wurtzite AlN [No. 186], Sc–N defect pair (Sc_Al–Nᵢ), charge state -3, Cs symmetry / PBEsol at r2SCAN's lattice / mean distance from N to 3 Al neighbours (for the defect's N, 72-site cell, one k-point) 1.952 Å